DFT results

A Tc substitutional on Hf in m-HfO2 (spin state with total moment 0 μB for defect charge -3 and 1 μB for defect charge -4, metastable form of the defect at charge -3) was studied in HISS (remark: one charge is never the lowest (negative U); a lower electronic state was found; such barriers missed their lab check, and real ones can be far lower), where its electron capture barrier E_b (classical, CCD, initial charge state q = -3) equals 0.18 eV and its E_b (Marcus), electron capture, q = -3 equals 0.19 eV. Within rev-vdW-DF2, the reaction TiCp(NH)Cl3* → TiCp(NH)Cl2* + Cl* on N/Ti-terminated TiN(100) (remark: this method missed its lab check) is found to have an activation barrier relative to the adsorbed reactant of 0.50 eV. a single interstitial Be atom in a-Si₃N₄ (charge q = 0, average of all cells) was studied in DFT-r2SCAN (remark: a learned potential made the glass), where its Bader charge of Be at the migration saddle point equals 1.71 e, its N↑ − N↓ at the saddle point of migration equals 0 μ_B, its nearest-neighbour distance of Be at the migration saddle point equals 1.62 Å and its saddle-point strain energy of the amorphous network during migration equals 5.22 eV. Within DFT-r2SCAN, the Zn_Ga–N_O center in InGaZnO₄ (space group P2/m) (Ga and Zn ordered in rows, charge +3, C1 symmetry, local vibrational mode: the 2nd highest of 3, an asymmetric O-N-O stretch) (remark: its lab check passed, but had no case like this) is found to have a ν_harm(¹⁵N) − ν_harm(¹⁴N) for isotopic substitution of the defect N of -18.6 cm-1. Within transition-state theory on r²SCAN+rVV10, the reaction [C2F3O2]* + Mo(CO)6 → [C2F3O2]Mo(CO)5* + CO at a full inhibitor layer of CF3COOH (bound by CF3COOH + OH* → C2O2F3* + H2O; 3.4 per nm²) on amorphous SiO₂ with 4.1 OH/nm² (1.45 nm² surface unit cell, gas-phase pressure of 10 Pa) (remark: not checked against measurements; one patch of a glass that a learned potential made; the slab has a lower form; with estimated vibrations) is found to have an Arrhenius desorption energy E_des of the gaseous product, T = 250 °C of 0.06 eV, a log10 of the frequency factor for desorption of the gaseous product in s⁻¹ at 250 °C of 13.5 and a log10[k_des(product) (s⁻¹)] at 250 °C of 12.9. Within a collision-limit estimate on ωB97M(2)//PBE0-D3(BJ), the gas-phase reaction TiCl3I → TiCl2I + Cl (remark: not checked against measurements) is found to have a log10 of the upper limit to the high-pressure-limit rate constant (s⁻¹) at 200 °C of -24.8, a log10 of the upper limit to the high-pressure-limit rate constant (s⁻¹) at 300 °C of -17.5 and a log10 of the upper limit to the high-pressure-limit rate constant (s⁻¹) at 400 °C of -12.4. dissociative electron ionisation of an isolated AsH₂(NH₂) molecule giving neutral AsH(NH₂), H⁺ and 2 outgoing electrons was studied in r²SCAN-D4//ωB97X-D3(BJ) (remark: not checked against measurements), where its thermodynamic threshold (T = 0 K) equals 16.39 eV. the F-loss channel forming SOF⁻ in DEA to gaseous SOF₂ was studied in CCSD(T)//ωB97X-D3(BJ) (remark: not checked against measurements), where its thermodynamic threshold (T = 0 K) equals 2.63 eV. Within DFT-PBEsol, polar orthorhombic ZrO₂ (S.G. 29, Pca21), 3.12% O site vacancies, uncompensated (monodomain (111) epilayer, biaxial strain ε_∥ = -2%, Zr₃₂O₆₂ cell, longest lattice axis as 1, direction of P from the fluorite parent as 3) (remark: not checked against measurements) is found to have a d33,f (clamped film, out-of-plane) of -3.26 pm/V. The band of the bend of NH bonded to two Si (mixed with the wag of NH2 bonded to Si; the lower in wavenumber of 2 such; 9 modes per cell) on β-Si₃N₄(0001) functionalized with NH₂ at 6.0/nm² and NH at 6.0/nm² (1.5 nm² surface cell) was studied in DFT-PBEsol (remark: such values missed their lab check in r2SCAN+rVV10), where its intensity-weighted ⟨ν̃_harm⟩ equals 828 cm-1. atomic H adsorbed on Ru(0001) precovered with 1.9 chd per nm² (1.59 nm² cell, chd: 1,3-cyclohexadiene) was studied in optB88-vdW//rev-vdW-DF2 (remark: the same calculation in rev-vdW-DF2 missed its lab check on clean surfaces; the clean surface's cell may differ in width), where its change in adsorbate binding energy from the clean surface (positive = weakened, negative = strengthened) equals 0.06 eV. A free-standing 1.09 nm thick (110) film of Ir (space group Fm-3m) (8 atomic layers, with 9.5 Cl atoms/nm² adsorbed in an ordered layer on the top face, 300 K, current along [001]) was studied in PBEsol + non-self-consistent spin-orbit coupling on rescaled r²SCAN geometries (remark: not checked against measurements; functionals differ widely on its moments; the adsorbed atoms are so close that they probably repel and overlap), where its ballistic conductance normalised to width equals 13.5 G₀/nm, its specific ballistic conductance G_b/A equals 0.965 ×10¹⁵ S/m², its per-area ballistic conductance ratio (G/A)/(G/A)_bulk equals 0.495 and its σ/σ_bulk in the constant relaxation time approximation with τ = τ_bulk equals 0.221.